Within r²SCAN, Ti₈ScPb₇O₂₄ [No. 99] is found to have a cell volume per atom of 13.0 Å3/atom. Within r²SCAN, a neutral Ga vacancy defect (VGa) in defect chalcopyrite Ga₂MnS₄ is found to have a change in total cell magnetization due to one vacancy of 1 Bohr magnetons. Within r2SCAN+rVV10, the (10-14) SnCaSe₂ surface [No. 166] is found to have a surface energy of 0.41 J m⁻². the (01-12) CuPd₃Ca₂ surface [No. 166] was studied in r2SCAN+rVV10, where its surface energy equals 1.36 J m⁻².